Simulation summary

compound  system  method  remark  base-10 logarithm of the per-site net rate in s⁻¹ at 250 °C, assuming no competing reactions  base-10 logarithm of the per-site net rate in s⁻¹ at 400 °C, assuming no competing reactions  base-10 logarithm of the per-site net rate in s⁻¹ at 550 °C, assuming no competing reactions
amorphous Al2O3 with 7.2 OH per 100 Å² of surface  reaction MoCl5 → MoCl4* + Cl* at a full inhibitor layer of CF3C2H4SH (bound by CF3C2H4SH + OH* → C3H4SF3* + H2O; 2.7 per nm²), A = 1.11 nm², P = 10 Pa  transition-state theory on rev-vdW-DF2//r²SCAN+rVV10  not checked against measurements; a product has no bond to the surface, and might desorb; a surface atom is drawn up, over an unknown barrier; from a constrained structure, not a true saddle; one patch of a glass that a learned potential made; other bonds change too; the product can fall back, so it assumes a further step that takes 1 s; the slab has a lower form; with estimated vibrations  -2.3  -3.7  -5.6
amorphous SiO2 with 4.1 OH per 100 Å² of surface  reaction [C4H7O2]* + MoCl5 → Cl* + [C4H7O2]MoCl4 at a full inhibitor layer of butanoic acid (bound by nPrCOOH + OH* → C4H7O2* + H2O; 3.4 per nm²), less one molecule per cell,, A = 1.45 nm², P = 10 Pa  transition-state theory on HSE06-D3(BJ)//r²SCAN+rVV10  not checked against measurements; one patch of a glass that a learned potential made; the slab has a lower form; with estimated vibrations  -9.0  -7.2  -6.0